Calculated properties

NZP-type KZr2As3O12 | DFT-r2SCAN | magnetic moment per atom 0.00 Bohr magnetons per atom
monoclinic Sc15YGe32 in #8 | DFT-r2SCAN | magnetic moment per atom 0.00 Bohr magnetons per atom
tetragonal Pd5Ge2 in #123 | DFT-r2SCAN | magnetic moment per atom 0.00 Bohr magnetons per atom
trigonal Al2CaC2 in #164 | DFT-r2SCAN | magnetic moment per atom 0.00 Bohr magnetons per atom
orthorhombic RhTiSi in #62 | DFT-r2SCAN | magnetic moment per atom 0.00 Bohr magnetons per atom
cubic AgTi3N in #221 | DFT-r2SCAN | magnetic moment per atom 0.00 Bohr magnetons per atom
tetragonal europium oxyiodide in #129 | r2SCAN+rVV10 | magnetic moment per atom 2.00 Bohr magnetons per atom
triclinic W12Sc7FeO48 in #1 | DFT-r2SCAN (remark: the magnetic order is undecided) | magnetic moment per atom 0.07 Bohr magnetons per atom
rhombohedral RuMn3Cu3CaO12 in #148 | DFT-r2SCAN | magnetic moment per atom 0.41 Bohr magnetons per atom
Sr2ZnS3 in Pnma | r2SCAN+rVV10 | magnetic moment per atom 0.00 Bohr magnetons per atom
orthorhombic TiCs2S3 in #63 | r2SCAN+rVV10 | magnetic moment per atom 0.00 Bohr magnetons per atom
triclinic Ga18O42As5N in #1 | HSEsol | magnetic moment per atom 0.00 Bohr magnetons per atom
CuSn2Sb3 in I-4m2 | r2SCAN+rVV10 | magnetic moment per atom 0.00 Bohr magnetons per atom
1T-platinum ditelluride | r2SCAN+rVV10 | magnetic moment per atom 0.00 Bohr magnetons per atom
TmAuMo2O8 in Pmmn | DFT-HSE06 (remark: 4f moments left out) | magnetic moment per atom 0.00 Bohr magnetons per atom
shandite SnInCo3S2 | r2SCAN+rVV10 | magnetic moment per atom 0.00 Bohr magnetons per atom
monoclinic IrSr2NaO6 in #14 | DFT-r2SCAN | magnetic moment per atom 0.00 Bohr magnetons per atom
tetragonal ThP2S6 in #84 | DFT-r2SCAN | magnetic moment per atom 0.00 Bohr magnetons per atom
cubic GaTi3H in #221 | DFT-r2SCAN | magnetic moment per atom 0.00 Bohr magnetons per atom
orthorhombic Au2Ta in #71 | DFT-r2SCAN | magnetic moment per atom 0.00 Bohr magnetons per atom
orthorhombic lithium uranate in #62 | DFT-r2SCAN | magnetic moment per atom 0.00 Bohr magnetons per atom
monoclinic WSrN3 in #14 | DFT-HSE06 | magnetic moment per atom 0.00 Bohr magnetons per atom
monoclinic Ti4Zr12SrBa15O48 in #8 | r2SCANh | magnetic moment per atom 0.00 Bohr magnetons per atom
rhombohedral TaCuO3 in #167 | DFT-HSE06 | magnetic moment per atom 0.00 Bohr magnetons per atom
cubic InNi4Tm in #216 | DFT-r2SCAN (remark: 4f moments left out) | magnetic moment per atom 0.00 Bohr magnetons per atom
In12RuV3O28 in Imm2 | DFT-r2SCAN | magnetic moment per atom 0.00 Bohr magnetons per atom
trigonal Al2ScGe2 in #164 | DFT-PBEsol | magnetic moment per atom 0.00 Bohr magnetons per atom
triclinic C6H18B10O2 in #2 | r2SCAN+rVV10 | magnetic moment per atom 0.00 Bohr magnetons per atom
orthorhombic Mo2V2O11 in #62 | r2SCAN+U | magnetic moment per atom 0.00 Bohr magnetons per atom
monoclinic WLaBO6 in #4 | DFT-r2SCAN | magnetic moment per atom 0.00 Bohr magnetons per atom
monoclinic GeMo2O8 in #13 | DFT-HSE06 | magnetic moment per atom 0.00 Bohr magnetons per atom
cubic HfSr6O8 in #225 | r2SCAN0 | magnetic moment per atom 0.00 Bohr magnetons per atom